DFT results

Within vdW-DF2, a neutral sulfur vacancy (V$_{S}$) (next to 4 Cd and 2 Sn) in Cd$_7$SnS$_2$Se$_6$ [P1] (32-atom supercell) is found to have a calculated energy of the lowest unoccupied state relative to the highest occupied state of 0.000 eV.
A neutral indium-on-arsenic antisite (In$_{As}$) (site 3 of 3) in InGaAsSb [Pmm2] (24-atom supercell) was studied in DFT-PBEsol, where its calculated energy of the lowest unoccupied state relative to the highest occupied state equals 0.000 eV.
Chromium substituting for silicon (Cr$_{Si}$) in Ag$_2$ZnSiO$_4$ [Pc] (1 out of 4) was studied in DFT-HSE06, where its calculated energy of the lowest unoccupied state relative to the highest occupied state equals 1.571 eV, its total spin magnetic moment of the cell equals 2 Bohr magnetons and its largest on-site spin moment equals 1.649 Bohr magnetons.
Within DFT-PBEsol, niobium substituting for gallium (Nb$_{Ga}$) in Ga$_2$S$_2$Te [I4$_1$md] (1 out of 16) is found to have a calculated energy of the lowest unoccupied state relative to the highest occupied state of 0.443 eV.
AgHg$_2$GaSe$_4$ [I$\bar{4}$2m] was studied in DFT-r2SCAN, where its calculated energy of the lowest unoccupied state relative to the highest occupied state equals 0.019 eV.
Within r2SCAN0, Sc$_7$NiBr$_{12}$ [R$\bar{3}$] is found to have a calculated energy of the lowest unoccupied state relative to the highest occupied state of 2.148 eV and a largest on-site spin moment of 0.715 Bohr magnetons.
A neutral arsenic vacancy (V$_{As}$) (site 2 of 4) in In$_5$GaAs$_4$Sb$_2$ [Pmm2] (24-atom supercell) was studied in optPBE-vdW, where its calculated energy of the lowest unoccupied state relative to the highest occupied state equals 0.000 eV.
Within DFT-HSE06, silver substituting for cadmium (Ag$_{Cd}$) (next to 3 S and 1 Te) in Cd$_2$Zn$_4$S$_3$Te$_3$ [P3m1] (1 out of 8) is found to have a calculated energy of the lowest unoccupied state relative to the highest occupied state of 0.000 eV.
Within DFT-HSE06, Bi substituting for Te (site 1 of 5) in Ge8SSe2Te5 [P1] (1 in 10) is found to have a calculated energy of the lowest unoccupied state relative to the highest occupied state of 0.000 eV.
A neutral gallium vacancy (V$_{Ga}$) (site 4 of 4) in InGa$_4$Al$_3$N$_8$ [Pm] (64-atom supercell) was studied in DFT-r2SCAN, where its calculated energy of the lowest unoccupied state relative to the highest occupied state equals 0.650 eV.
A sheet of ZrSeTe was studied in BEEF-vdW, where its calculated energy of the lowest unoccupied state relative to the highest occupied state equals 0.031 eV.
A neutral hydrogen interstitial defect (H$_{i}$) in Cu$_3$P$_2$O$_8$ [R3] (26-atom supercell) was studied in PBE0 (remark: not the ground state), where its calculated energy of the lowest unoccupied state relative to the highest occupied state equals 0.000 eV, its total spin magnetic moment of the cell equals 5 Bohr magnetons and its largest on-site spin moment equals 0.762 Bohr magnetons.
Antimony substituting for silicon (Sb$_{Si}$) in hexagonal WSi$_2$ [P6$_2$22] (1 out of 18) was studied in r2SCAN+D3(BJ)-ATM, where its calculated energy of the lowest unoccupied state relative to the highest occupied state equals 0.000 eV.
Within DFT-PBEsol, a neutral Pb-on-Te antisite in Pb2STe [R-3m] (32-atom cell) (remark: doubtful: the moment doesn't fit the electron count, so bands are partly filled on this k-mesh) is found to have a calculated energy of the lowest unoccupied state relative to the highest occupied state of 0.000 eV.
A neutral Te vacancy (site 2 of 2) in Cd2Zn5S5Te2 [R3m] (42-atom cell) was studied in DFT-PBEsol, where its calculated energy of the lowest unoccupied state relative to the highest occupied state equals 0.070 eV.
Gold substituting for tantalum (Au$_{Ta}$) in M'-LuTaO$_4$ (1 out of 4) was studied in HSEsol, where its calculated energy of the lowest unoccupied state relative to the highest occupied state equals 3.085 eV.